First-principles data

compound  space group  theory  remark  result
LiTmSiO4  Pnma  r²SCAN  -  highest phonon frequency 1078 cm-1; highest longitudinal phonon frequency at gamma 1078 cm-1; mean phonon frequency 421 cm-1; Debye temperature of the mean phonon frequency 807 K; widest phonon gap 168 cm-1; zero point energy 78.2 meV/atom
Cu2O(PO4)  Pnnm  r²SCAN  has imaginary modes; may be too low, without LO-TO splitting  highest phonon frequency 1095 cm-1
MnBPO  Pmc21  r²SCAN  has imaginary modes; may be too low, without LO-TO splitting  highest phonon frequency 986 cm-1
MgZnO2  Pmc21  r²SCAN  -  highest phonon frequency 671 cm-1; highest longitudinal phonon frequency at gamma 671 cm-1; mean phonon frequency 362 cm-1; Debye temperature of the mean phonon frequency 694 K; widest phonon gap 26 cm-1; zero point energy 67.3 meV/atom
K3(CO3)F  R-3c, No. 167  r²SCAN  -  highest phonon frequency 1459 cm-1; highest longitudinal phonon frequency at gamma 1459 cm-1; mean phonon frequency 368 cm-1; Debye temperature of the mean phonon frequency 707 K; widest phonon gap 375 cm-1; zero point energy 68.5 meV/atom
K3Cu2NiF9  P-3m1  r²SCAN+U  has imaginary modes; may be too low, without LO-TO splitting  highest phonon frequency 512 cm-1
digallium pentatelluride  Cmc21, No. 36  r²SCAN+rVV10  -  highest phonon frequency 251 cm-1; highest longitudinal phonon frequency at gamma 251 cm-1; mean phonon frequency 115 cm-1; Debye temperature of the mean phonon frequency 221 K; widest phonon gap 18 cm-1; zero point energy 21.4 meV/atom
Rb2Mn3Se4  Ibam, No. 72  r²SCAN+rVV10  -  highest phonon frequency 263 cm-1; highest longitudinal phonon frequency at gamma 263 cm-1; mean phonon frequency 131 cm-1; Debye temperature of the mean phonon frequency 252 K; widest phonon gap 0 cm-1; zero point energy 24.4 meV/atom